Computed values

4H-CSi, complex of C-site F and C-site P (F_C–P_C), 4H polytype, charge 0, C1 symmetry, atom: the defect's F, with 1 Si as neighbours
functional: HSE06 at r2SCAN's lattice
remark: the structure may be metastable in r2SCAN
Einstein frequency along the stiffest axis (all other atoms fixed): 723 cm⁻¹

gaseous tris(methylcyclopentadienyl)scandium (Sc(MeCp)3), C atom (bonded to H, 2 C and Sc; C-C 1.41 to 1.42 Å, C-Sc 2.50 Å; one of 6 alike), isolated molecule
functional: r2SCAN+rVV10
d_C-H: 1.08 Å

dissociation of adsorbed SiBrCH3 into adsorbed CH3 and SiBr on the Si-terminated (112) surface of tetragonal MoSi2
functional: rev-vdW-DF2
remark: not checked against measurements; the surface itself rearranges
ΔE_rxn (species adsorbed separately): -0.13 eV

polar o-Hf0.5Zr0.5O2 with 6.25% of the cations replaced by Ge, ε = -1% (biaxial), (111) film, Hf15Zr15Ge2O64 SQS supercell, uniform P reversal along the tetragonal-mediated path
functional: HSE06 on r2SCAN+rVV10 geometries
remark: not checked against measurements; the tetragonal structure is distorted
ferroelectric switching barrier: 24.5 meV per formula unit

beta-N4Si3, Si-site Zn (Zn_Si), spin state with total moment 2 μB for defect charge 0 and 1 μB for defect charge -1
functional: HISS
remark: from an extrapolated curve; such barriers missed their lab check, and real ones can be far lower
height of the crossing point above the initial-state minimum in the configuration coordinate diagram, hole capture at q = -1: 0.04 eV

gaseous Si2Cl6, name: hexachlorodisilane (HCDS)
functional: ωB97M-V//ωB97X-D3(BJ)
proportion of Si 3p character in the extra electron's orbital in the optimised anion structure: 31 %
proportion of Si 3s character in the extra electron's orbital in the optimised anion structure: 30 %
proportion of Cl 3p character in the extra electron's orbital in the optimised anion structure: 28 %
proportion of the additional electron's orbital in the relaxed negative ion not described by the free atoms' occupied shells: 8 %
RMS radius of the excess-electron orbital in the relaxed anion: 2.3 Å

reaction Cu(hfac)(vtms)* → Cu(vtms)* + hfac* on Al-terminated θ-CuAl2(001), hfac: hexafluoroacetylacetonate, vtms: vinyltrimethylsilane, SiC5H12
functional: rev-vdW-DF2
remark: this method puts whole depositions too far uphill; the surface itself rearranges
ΔE_rxn (species adsorbed separately): -1.07 eV

one Zn atom filling a single Ta vacancy 3.3 Å beneath the Si-terminated (10-12) facet of TaSi2
functional: rev-vdW-DF2
height of Zn relative to the top atomic plane of the clean surface: -3.35 Å
shift of Zn from its lattice site: 0.19 Å
Zn–Si NN distance: 2.51 Å
atoms-in-molecules (AIM) charge of zinc: 0.22 e
max. host atom displacement: 0.20 Å